A vacant magnesium site (VMg) in rhombohedral MgCdO2 (magnesium cadmium oxide) (space group R-3m) was studied in HSE06 hybrid DFT, where its charge-state transition level (2+/-) referenced to the VBM equals 0.70 eV, its charge-state transition level (2+/-) under the CBM equals 2.23 eV, its charge-state transition level (-/2-) referenced to the VBM equals 0.80 eV and its charge-state transition level (-/2-) under the CBM equals 2.13 eV.
Interstitial Fe in Si2(CN2)N2 (space group Aea2) was studied in HSE06 hybrid DFT, where its charge-state transition level (-/2-) referenced to the VBM equals 4.61 eV, its charge-state transition level (-/2-) under the CBM equals 1.18 eV, its charge-state transition level (2-/3-) referenced to the VBM equals 5.64 eV and its charge-state transition level (2-/3-) under the CBM equals 0.15 eV.
Within PBE0, the zinc-tantalum pair (ZnSn–TaSn) in rutile SnO2 is found to have a charge-state transition level (+/0) referenced to the VBM of 0.82 eV and a charge-state transition level (0/-) referenced to the VBM of 1.29 eV.
Within r2SCAN with HSE06 band edges, a native oxygen interstitial (O_i) in tetragonal Ca3Al2O6 (calcium aluminum oxide) (space group I4/mmm) (remark: further charges may be stable) is found to have a charge-state transition level (-/2-) referenced to the VBM of 0.90 eV and a charge-state transition level (-/2-) under the CBM of 3.31 eV.
The aluminum-aluminum pair (AlZr–AlZr) in monoclinic HfZrO4 (hafnium zirconium oxide) (space group Pc) (an ordered alloy) was studied in HSE06 hybrid DFT (remark: the host may rearrange around Al_Zr–Al_Zr(0)), where its charge-state transition level (0/2-) referenced to the VBM equals 1.65 eV and its charge-state transition level (0/2-) under the CBM equals 3.94 eV.
The hydrogen interstitial (H_i) in orthorhombic BaZnF4 (barium zinc fluoride) (space group Cmc21) was studied in r2SCAN with HSE06 band edges, where its charge-state transition level (+/-) referenced to the VBM equals 4.83 eV and its charge-state transition level (+/-) under the CBM equals 2.30 eV.
The hydrogen interstitial (H_i) in monoclinic GeAs2O4 (space group P21/c) was studied in HSE06 hybrid DFT (remark: further charges may be stable), where its charge-state transition level (+/-) referenced to the VBM equals 2.01 eV and its charge-state transition level (+/-) under the CBM equals 1.97 eV.
A magnesium substitutional on lanthanum (MgLa) in triclinic Ba4La3F17 (barium lanthanum fluoride) (space group P1) (site 1a at 0.34 0.21 0.91) was studied in HSE06 hybrid DFT, where its charge-state transition level (+/0) referenced to the VBM equals 0.13 eV, its charge-state transition level (+/0) under the CBM equals 8.15 eV, its charge-state transition level (0/-) referenced to the VBM equals 0.93 eV and its charge-state transition level (0/-) under the CBM equals 7.34 eV.